We ran DFT (r2SCAN) on a (10-14)-oriented Cu4TiTe4 surface (R3m) and found that its specific surface energy is 0.50 J m-2.
We ran DFT (r2SCAN) on a (11-20)-oriented MgZn4S5 surface (P3m1) and found that its specific surface energy is 0.51 J m-2.
When a (11-20)-oriented AgGeAsSe surface (R3m) is calculated with RPBE, the specific surface energy is 0.15 J m-2.
When a (131)-oriented Mo3NiB3 surface (Cmcm) (nonmagnetic calculation) is calculated with DFT (r2SCAN), the specific surface energy is 3.23 J m-2.
When a (02-21)-oriented Nb6Zn7 surface (R-3m) is calculated with DFT (r2SCAN), the specific surface energy is 2.18 J m-2.
We ran DFT (r2SCAN) on a (211)-oriented Ba3Rh4Sn4 surface (I-43m) and found that its specific surface energy is 0.86 J m-2.
We ran r2SCAN+rVV10 on a (22-1)-oriented CrTe16Se7O56 surface (Cm) (nonmagnetic calculation) and found that its specific surface energy is 0.46 J m-2.
When a (100)-oriented Al31Bi surface (Pm-3m) is calculated with DFT (r2SCAN), the specific surface energy is 0.84 J m-2.
When a (10-11)-oriented NaPd6Si4 surface (P-6m2) is calculated with DFT (r2SCAN), the specific surface energy is 1.13 J m-2.
When a (001)-oriented NaCuTe surface (P4/nmm) is calculated with DFT (r2SCAN), the specific surface energy is 0.20 J m-2.
When a (10-17)-oriented Ba2CuO2Br surface (R-3m) is calculated with DFT (r2SCAN), the specific surface energy is 0.44 J m-2.
When a (101)-oriented AgPb16Zr12Ti3O48 surface (P1) is calculated with DFT (r2SCAN) (remark: may be polar), the specific surface energy is 0.90 J m-2.